Simulation summary

formula & symmetry & theory & result \\
\hline
MoKBr6 & No. 15 & HSE06 & theoretical Eg (direct) 0.87 eV \\
Cu2S3O12 & No. 148 & HSE06 & theoretical Eg (direct) 1.72 eV \\
IrCrBr6 & No. 5 & HSE06 & theoretical Eg (direct) 2.45 eV; theoretical SOC-corrected band gap 2.27 eV \\
C5H6OS & P212121 & HSE06 & theoretical Eg (direct) 4.56 eV; theoretical SOC-corrected band gap 4.51 eV \\
TiAuS2 & No. 194 & HSE06 & theoretical Eg (direct) 0.39 eV \\
GaTlSb2O8 & No. 65 & HSE06 & theoretical Eg (direct) 2.13 eV; theoretical SOC-corrected band gap 2.10 eV; theoretical min. direct gap (incl. SOC) 2.15 eV \\
PbV2O10P2 & No. 14 & HSE06 & theoretical Eg (direct) 3.77 eV; theoretical SOC-corrected band gap 3.70 eV \\
Bi2Se2S & No. 62 & HSE06 & theoretical Eg (direct) 1.55 eV; theoretical SOC-corrected band gap 1.02 eV; theoretical min. direct gap (incl. SOC) 1.02 eV \\